Computed values

When L12-ordered Pt₃Co is calculated with v2-sregTM, the near-Fermi-level density of states (DOS, window half-width ≈ 0.4 eV) is 1.368 states/eV per atom, the spin polarization around the Fermi energy is -49.78 % and the max. atomic spin moment m_s is 2.090 μB. Experiment gives it an ordered moment of 1.64 μB (L1_2 ordered, for Co, bulk, chemically ordered, polarized neutron scattering).
When RuMgO₄F [C2/m] is calculated with r²SCAN, the near-Fermi-level density of states (DOS, window half-width ≈ 0.4 eV) is 0.342 states/eV per atom, the spin polarization around the Fermi energy is 82.49 % and the max. atomic spin moment m_s is 0.438 μB.